orthorhombic YTaN₂ (#62), (012) slab by DFT (r2SCAN) -> E_vac − E_F 2.77 eV
hexagonal Sr₂ZnGeSi₂ (#194), (101̄4) slab by DFT (r2SCAN) -> E_surf 0.69 J/m²